First-principles data

Q: What does r2SCAN+rVV10 give for the reaction Mo(CO)6 → Mo(CO)5* + CO* at a full inhibitor layer of trimethoxy(phenyl)silane (bound by SiPh(OMe)3 → SiC8H11O2* + CH3O*; 1.1 per nm²) on bare TiN(100) (1.78 nm² cell) (remark: not checked against measurements; from a constrained structure, not a true saddle)?
A: The E_TS − E(separated reactants) is -1.38 eV and the ΔE_TS, inhibited minus uninhibited surface, each at its best site is -0.29 eV.

Q: What does rev-vdW-DF2//r2SCAN+rVV10 give for the reaction WF6 → WF5* + F* at a full inhibitor layer of bis(dimethylamino)dimethylsilane (bound by SiMe2(NMe2)2 → SiC4H12N* + C2H6N*; 1.3 per nm²) on clean tungsten (110) surface (supercell area of 1.48 nm²) (remark: not checked against measurements; the inhibitors move aside, over an unknown barrier; the top may be a constrained point on the way into the layer)?
A: The E_TS − E(separated reactants) is 0.54 eV and the ΔE_TS, inhibited minus uninhibited surface, each at its best site is 2.12 eV.

Task: estimate the r2SCAN+rVV10 result for the reaction MoO2Cl2 → MoOCl2(H)* + O* (in which the surface's Si-Ge bond parts, with what it took from the surface in brackets) at a full inhibitor layer of (dimethylamino)trimethylsilane (bound by SiMe3(NMe2) + H* → SiC3H9* + C2H7N; 3.3 per nm²), less one molecule per cell, on Si0.5Ge0.5(100), with OH on each dimer's Si and H on its Ge, on alternate sides of the row (1.22 nm² cell) (remark: not checked against measurements; a structure isn't fully relaxed; from a constrained structure, not a true saddle; one random arrangement of the alloy).
Answer: E_TS − E(separated reactants) 0.40 eV, activation energy from the adsorbed state 1.24 eV and ΔE_TS, inhibited minus uninhibited surface, each at its best site 0.37 eV

Q: What does rev-vdW-DF2//r2SCAN+rVV10 give for the reaction Ru(tmm)(CO)3 → Ru(tmm)(CO)2* + CO* (Ru(tmm)(CO)3 = tricarbonyl(trimethylenemethane)ruthenium) at a full inhibitor layer of butanoic acid (bound by nPrCOOH → C4H7O2* + ½ H2; 6.3 per nm²) on clean ruthenium (0001) surface (supercell area of 1.57 nm²) (remark: not checked against measurements; a surface atom is drawn up, over an unknown barrier; the inhibitors move aside, over an unknown barrier; the top may be a constrained point on the way into the layer)?
A: The E_TS − E(separated reactants) is 6.66 eV and the ΔE_TS, inhibited minus uninhibited surface, each at its best site is 10.00 eV.

Task: estimate the ωB97M-V//r2SCAN+rVV10 result for the reaction [C4H9O3P]H* + HfCl4 → [C4H9O3P]HfCl3* + HCl at a full inhibitor layer of butylphosphonic acid (bound by BuPO3H2 + OH* → PC4H10O3* + H2O; 1.4 per nm²), less one molecule per cell, on amorphous WO3 with 4.1 OH per nm² (a model of tungsten's native oxide) (1.46 nm² cell) (remark: not checked against measurements; one patch of a glass that a learned potential made).
Answer: E_TS − E(separated reactants) -0.77 eV, activation energy from the adsorbed state 0.47 eV, energy change of reaction from isolated reactants to adsorbed products -1.04 eV and reaction energy between isolated reactants and isolated products -0.66 eV

Q: What does r2SCAN+rVV10 give for the reaction [C6H6N]* + HfCp2Me2 → Me* + [C6H6N]Hf(C5H5)2Me (HfCp2Me2 = bis(cyclopentadienyl)dimethylhafnium) at a full inhibitor layer of aniline (bound by aniline → C6H6N* + ½ H2; 5.4 per nm²), less one molecule per cell, on clean copper (111) surface (supercell area of 1.48 nm²) (remark: not checked against measurements; a surface atom is drawn up, over an unknown barrier; an inhibitor lifts off the surface, over an unknown barrier; from a constrained structure, not a true saddle)?
A: The E_TS − E(separated reactants) is 1.17 eV and the activation energy from the adsorbed state is 1.73 eV.

Q: What does rev-vdW-DF2//r2SCAN+rVV10 give for the reaction HfCl4 → HfCl3* + Cl* at a full inhibitor layer of butylphosphonic acid (bound by BuPO3H2 → PC4H10O3* + ½ H2; 5.4 per nm²), less one molecule per cell, on bare Co(0001) (1.47 nm² cell) (remark: not checked against measurements; from a constrained structure, not a true saddle; the inhibitors move aside, over an unknown barrier; the top may be a constrained point on the way into the layer)?
A: The E_TS − E(separated reactants) is -0.02 eV and the ΔE_TS, inhibited minus uninhibited surface, each at its best site is 1.72 eV.

Task: estimate the r2SCAN+rVV10 result for the reaction O-[C5H10F3Si]* + MoO2Cl2 → O-MoOCl2(O[C5H10F3Si])* at a full inhibitor layer of (dimethylamino)dimethyl(3,3,3-trifluoropropyl)silane (bound by SiMe2(C2H4CF3)(NMe2) + H* → SiC5H10F3* + C2H7N; 2.1 per nm²), less one molecule per cell, on amorphous SiO2 with 4.1 OH per nm² (1.45 nm² cell) (remark: not checked against measurements; one patch of a glass that a learned potential made; the slab has a lower form).
Answer: E_TS − E(separated reactants) 0.87 eV, activation energy from the adsorbed state 1.65 eV and energy change of reaction from isolated reactants to adsorbed products -0.60 eV

Q: What does optB88-vdW//r2SCAN+rVV10 give for the reaction Ru(EtCp)2 → Ru(EtCp)* + EtCp* (Ru(EtCp)2 = bis(ethylcyclopentadienyl)ruthenium) at a full inhibitor layer of aniline (bound by aniline + OH* → C6H6N* + H2O; 4.9 per nm²), less one molecule per cell, on hydroxylated wz-ZnO(0001) slab with a bridging OH surface density of 5.6 nm⁻² (supercell area of 1.44 nm²) (remark: not checked against measurements; a structure isn't fully relaxed; a surface atom is drawn up, over an unknown barrier; from a constrained structure, not a true saddle; the polar slab has an unscreened field)?
A: The E_TS − E(separated reactants) is 7.80 eV, the activation energy from the adsorbed state is 8.69 eV and the ΔE_TS, inhibited minus uninhibited surface, each at its best site is 7.46 eV.

Q: What does optB88-vdW//r2SCAN+rVV10 give for the reaction O-H* + HfCpCl3 → O-Hf(C5H5)Cl2* + HCl (HfCpCl3 = trichloro(cyclopentadienyl)hafnium) at a full inhibitor layer of bis(dimethylamino)dimethylsilane (bound by SiMe2(NMe2)2 + H* → SiC4H12N* + C2H7N; 1.7 per nm²) on amorphous HfO2 with 6.7 OH per nm² (1.19 nm² cell) (remark: not checked against measurements; from a constrained structure, not a true saddle; one patch of a glass that a learned potential made; the top may be a constrained point on the way into the layer)?
A: The E_TS − E(separated reactants) is -0.38 eV and the ΔE_TS, inhibited minus uninhibited surface, each at its best site is 0.82 eV.

Task: estimate the rev-vdW-DF2//r2SCAN+rVV10 result for the reaction Ru(tmm)(CO)3 → Ru(CO)3* + tmm* (Ru(tmm)(CO)3 = tricarbonyl(trimethylenemethane)ruthenium) on Mo(110) surface covered by half a monolayer of oxygen on triply coordinated sites in a (2×1) pattern (supercell area of 1.12 nm²) (remark: r2SCAN+rVV10 missed its lab check on barriers; crowded by its periodic images).
Answer: E_TS − E(separated reactants) -0.21 eV and max ΔE‡ from a minimum on the path 0.87 eV

Task: estimate the r2SCAN+rVV10 result for the reaction Mo(C6H6)2 → C12H11Mo* + H* (by C-H scission) on wurtzite-type CoO(0001) surface with a bridging OH coverage of 5.7 nm⁻² (model of the native oxide of Co) (supercell area of 1.40 nm²) (remark: this method missed its lab check on barriers; a lower path may exist; a structure isn't fully relaxed).
Answer: E_TS − E(separated reactants) 1.04 eV

Task: estimate the HSE06-D3(BJ)//r2SCAN+rVV10 result for the reaction O-[C4H12NSi]* + MoCl5 → O-MoCl4* + [C4H12NSi]Cl at a full inhibitor layer of bis(dimethylamino)dimethylsilane (bound by SiMe2(NMe2)2 + H* → SiC4H12N* + C2H7N; 2.0 per nm²) on β-phase Si3N4(0001) covered by 6.0 OH and 6.0 NH per nm² (supercell area of 1.50 nm²) (remark: not checked against measurements; an unconfirmed saddle; its electronic state is in doubt; the slab has a lower form).
Answer: E_TS − E(separated reactants) 3.24 eV and activation energy from the adsorbed state 3.83 eV

Q: What does rev-vdW-DF2//r2SCAN+rVV10 give for the reaction O-H* + HfCp(OMe)3 → O-Hf(OMe)3* + CpH (HfCp(OMe)3 = (cyclopentadienyl)trimethoxohafnium) on disordered RuO2 layer on Ru(0001), with 3.8 OH per nm² (a model of ruthenium's native oxide) (supercell area of 1.57 nm²) (remark: r2SCAN+rVV10 missed its lab check on barriers; its electronic state is in doubt; one patch of a glass that a learned potential made)?
A: The E_TS − E(separated reactants) is -0.61 eV.

Task: estimate the r2SCAN+rVV10 result for the reaction [C6H6N]* + HfCl4 → Cl* + [C6H6N]HfCl3 at a full inhibitor layer of aniline (bound by aniline → C6H6N* + ½ H2; 3.0 per nm²) on clean rhodium (111) surface (supercell area of 0.99 nm²) (remark: not checked against measurements; from a constrained structure, not a true saddle; r2SCAN+rVV10's magnetism here may be an artefact).
Answer: E_TS − E(separated reactants) -0.87 eV and activation energy from the adsorbed state 0.19 eV

Task: estimate the r2SCAN+rVV10 result for the reaction N-H* + Ru(EtCp)2 → N-Ru(EtCp)* + EtCpH (Ru(EtCp)2 = bis(ethylcyclopentadienyl)ruthenium) at a full inhibitor layer of (dimethylamino)trimethylsilane (bound by SiMe3(NMe2) + H* → SiC3H9* + C2H7N; 2.5 per nm²), less one molecule per cell, on amorphous Si2N2O with surface coverages of 1.7 nm⁻² for NH2, 3.4 nm⁻² for OH and 3.4 nm⁻² for NH (supercell area of 1.18 nm²) (remark: not checked against measurements; its edge-sharing tetrahedra may be unusually reactive; one patch of a glass that a learned potential made; the slab has a lower form).
Answer: E_TS − E(separated reactants) 2.09 eV, activation energy from the adsorbed state 2.86 eV, ΔE_TS, inhibited minus uninhibited surface, each at its best site 0.82 eV, energy change of reaction from isolated reactants to adsorbed products 1.66 eV and reaction energy between isolated reactants and isolated products 2.51 eV

Task: estimate the ωB97M-V//r2SCAN+rVV10 with a CCSD(T) cluster correction result for the reaction Ge-H* + Si2H6 → Ge-SiH3* + SiH4 on Ge(100)-(2×1), with one H on each dimer atom (1.28 nm² cell) (remark: r2SCAN+rVV10 missed its lab check on barriers; other bonds change too).
Answer: E_TS − E(separated reactants) 2.06 eV